1. orthorhombic Co<sub>6</sub>Ge<sub>2</sub>B (No. 38): time-dependent r2SCAN main peak position of the TDDFT energy-loss function 23.0 eV
2. CaMn2Ge2 (I4/mmm): time-dependent r2SCAN main peak position of the TDDFT energy-loss function 15.6 eV
3. monoclinic SrLaZnRuO<sub>6</sub> (No. 7): time-dependent r2SCAN main peak position of the TDDFT energy-loss function 31.0 eV
4. monoclinic K<sub>3</sub>LiIrO<sub>4</sub> (No. 15): time-dependent LDA main peak position of the TDDFT energy-loss function 30.3 eV
5. monoclinic CoOsS<sub>4</sub> (No. 14): time-dependent r2SCAN main peak position of the TDDFT energy-loss function 24.8 eV
6. triclinic sodium orthosilicate (Na<sub>4</sub>SiO<sub>4</sub>) (No. 2): time-dependent r2SCAN main peak position of the TDDFT energy-loss function 20.7 eV
7. orthorhombic GdCrB<sub>4</sub> (No. 55): time-dependent r2SCAN main peak position of the TDDFT energy-loss function 21.1 eV
8. tetragonal HfPt<sub>5</sub>P (No. 123): time-dependent LDA main peak position of the TDDFT energy-loss function 27.0 eV
9. Fe4AlGe (P3m1): time-dependent r2SCAN main peak position of the TDDFT energy-loss function 21.0 eV
10. orthorhombic gadolinium tritelluride (GdTe<sub>3</sub>) (No. 63): time-dependent r2SCAN main peak position of the TDDFT energy-loss function 16.4 eV
11. monoclinic NaFe<sub>2</sub>Mo<sub>2</sub>O<sub>8</sub>(OH)·H<sub>2</sub>O (No. 8): time-dependent r2SCAN main peak position of the TDDFT energy-loss function 21.9 eV
12. AlTiN2 (P4/mmm): time-dependent r2SCAN main peak position of the TDDFT energy-loss function 25.0 eV
13. MnP-type rhodium monoarsenide: time-dependent r2SCAN main peak position of the TDDFT energy-loss function 23.4 eV
14. cubic rubidium hexachlorotechnetate(IV) (Rb<sub>2</sub>TcCl<sub>6</sub>) (No. 225): time-dependent r2SCAN main peak position of the TDDFT energy-loss function 23.4 eV
15. tetragonal Mn<sub>2</sub>Fe<sub>5</sub>Al (No. 139): time-dependent LDA main peak position of the TDDFT energy-loss function 22.7 eV
16. cubic VOs (No. 221): time-dependent LDA main peak position of the TDDFT energy-loss function 27.1 eV